DFT results

r2SCAN predicts that the (110) surface of KPt4Ga4 [I422] has a surface energy of 0.68 J/m2.
r2SCAN predicts that Ag1 Ga1 S3 Zn1 (201) [C222<sub>1</sub>, orthorhombic] has a surface energy of 0.50 J/m2.